DFT results

1. rhombohedral CaSnTe2 (No. 166): PET-MAD-S 1.6 (machine-learned potential) C44 36.38 GPa, Poisson's ratio νH in the Hill approximation 0.230, aggregate compressional wave velocity VP 3.731 km/s, polycrystalline transverse sound velocity 2.208 km/s, elastic-constant Debye temperature TD 227.7 K